Calculated properties

When a neutral O vacancy in KCaCO3F (space group P-6m2) (28-atom cell) is calculated with HSE06@PBE, the calculated largest energy gap near the Fermi level is 4.644 eV and the calculated occupied-unoccupied gap is 4.644 eV.